Simulation summary

Crystal, Space group, Method, Result
C18H14O4S3, P21, r²SCAN+rVV10, number of electrons in occupied 2p states per C atom 2.9; centre of gravity of the occupied C 2p states with respect to the top of the valence band -4.56 eV; number of electrons in occupied 1s states per H atom 0.7; centre of gravity of the occupied H 1s states with respect to the top of the valence band -5.53 eV; number of electrons in occupied 2p states per O atom 4.8; centre of gravity of the occupied O 2p states with respect to the top of the valence band -3.49 eV
InZnMgY, F-43m, r2SCAN, Y 4d contribution to N(E_F) in states per eV per Y atom 0.44; Zn 3d contribution to N(E_F) in states per eV per Zn atom 0.004; In 5s contribution to N(E_F) in states per eV per In atom 0.035; In 5p contribution to N(E_F) in states per eV per In atom 0.17